Computed values

Within r²SCAN+rVV10, Hg(C5H3N6)2·2H2O (P2_1/c) is found to have a depth of the self-trapped hole's level of 1.07 eV and a hole self-trapping energy of 0.388 eV.